Calculated properties

At the PET-OMAD-S (machine-learned potential) level, Li4Ti4Pt4AlGa3 (space group I4mm) (remark: doubtful: the cell and its end members may not have kept one structure) shows an energy of mixing from LiTiPtGa and LiTiPtAl in the P4/nmm structure of -0.265 meV/atom.